First-principles data

formula  space group  system  theory  remark  energy of formation [eV]
elemental silicon-III  -  neutral interstitial silicon (Si(i)), 32-atom cell, from the pure elements  MACE-MPA-0 (machine-learned potential)  -  1.98
Mg3CdHg5Zn3S12  P31m  neutral Hg vacancy (site 2 of 3), 24-atom cell, from the pure elements  SevenNet-l3i5 (machine-learned potential)  -  2.00
AlGaO3  No. 155  neutral interstitial fluorine (F(i)), 40-atom cell, from the pure elements  RPBE  doubtful: it includes the strain energy of another functional's geometry  3.52
As4In6PSb  No. 8  neutral antisite antimony on the indium sublattice (Sb(In)) (site 4 of 4), 36-atom cell, from the pure elements  SevenNet-l3i5 (machine-learned potential)  -  1.16
O4TaTi  No. 65  neutral titanium vacancy (V(Ti)), 24-atom cell, from the pure elements  MACE-MPA-0 (machine-learned potential)  -  3.41
antifluorite dicalcium germanide  -  neutral germanium vacancy (V(Ge)), 48-atom cell, Ge-rich  PBEsol  -  2.68
tetragonal plumbous oxide  -  neutral oxygen vacancy (V(O)), 32-atom cell, Pb-rich  PBE  doubtful: it includes the strain energy of another functional's geometry  1.06
hexagonal-diamond germanium  No. 194  neutral interstitial copper (Cu(i)), 48-atom cell, from the pure elements  PBEsol  -  1.62
Ge2STe  Cm  neutral S-on-Ge antisite (next to 2 S and 1 Te), 36-atom cell, from the pure elements  r2SCAN  doubtful: it includes the strain energy of another functional's geometry  0.67
Li  Im-3m  neutral C interstitial, 54-atom cell, from the pure elements  PBE  -  1.64
B2MgS6Sr2  No. 12  neutral strontium vacancy (V(Sr)), 33-atom cell, from the pure elements  r2SCAN  doubtful: it includes the strain energy of another functional's geometry  6.08
TaNbN2  Imm2  neutral Ta vacancy, 36-atom cell, from the pure elements  MACE-MPA-0 (machine-learned potential)  -  1.86